When the reaction Al(N(CH3)2)3* + CuCl* → Al(N(CH3)2)3Cl* + Cu* on Al/Cu-terminated θ-CuAl2(101) is calculated with harmonic transition-state theory on optB88-vdW//rev-vdW-DF2 (remark: the same calculation in rev-vdW-DF2 missed its lab check on barriers; the surface itself rearranges), the log10 of the forward rate constant in s⁻¹ (200 °C, per site at unit coverages) is -0.9, the log10 of the forward rate constant in s⁻¹ (300 °C, per site at unit coverages) is 1.3, the log10 of the forward rate constant in s⁻¹ (400 °C, per site at unit coverages) is 2.9 and the log10 of the backward rate constant in s⁻¹ (300 °C, per site at unit coverages) is 2.3.
When the elementary step Si3H8* → SiH3SiHSiH3* + H* on the Si termination of NiSi2(111) at 15.6 nm⁻² Ni precoverage (1.15 nm² cell) is calculated with harmonic transition-state theory on optB88-vdW//rev-vdW-DF2 (remark: the same calculation in rev-vdW-DF2 missed its lab check on clean surfaces' barriers; an adsorbate has partly split; it may split as it lands; the barrier may be far too high, as the path may not begin at the reactant's lowest pose), the log10 of the forward rate constant in s⁻¹ (200 °C) is 5.7, the log10 of the forward rate constant in s⁻¹ (300 °C) is 7.0 and the log10 of the forward rate constant in s⁻¹ (400 °C) is 7.9.
We ran harmonic transition-state theory on RPBE//rev-vdW-DF2 on the reaction AlH(CH3)2Cl* + NiCl* → Al(CH3)2Cl* + NiHCl* on Al-terminated NiAl(100) (remark: a bond is so stretched that an adsorbate may be little more than its pieces; further bonds break past the saddle) and found that its log10 of the forward rate constant in s⁻¹ (200 °C, per site at unit coverages) is 6.8, its log10 of the forward rate constant in s⁻¹ (300 °C, per site at unit coverages) is 8.1 and its log10 of the forward rate constant in s⁻¹ (400 °C, per site at unit coverages) is 8.9.
When HCOOH* → COOH* + H* on Ru(0001) precovered with 2.9 tmm nm⁻² (1.02 nm² cell, tmm: trimethylenemethane) is calculated with harmonic transition-state theory on optB88-vdW//rev-vdW-DF2 (remark: the same calculation in rev-vdW-DF2 missed its lab check on clean surfaces' barriers; the barrier may be far too high, as the top wasn't joined to the reactant; no saddle, as the path falls straight to the products), the log10 of the forward rate constant in s⁻¹ (200 °C) is 7.3, the log10 of the forward rate constant in s⁻¹ (300 °C) is 8.3, the log10 of the forward rate constant in s⁻¹ (400 °C) is 9.0 and the log10 of the backward rate constant in s⁻¹ (300 °C, per site at unit coverages) is 3.8.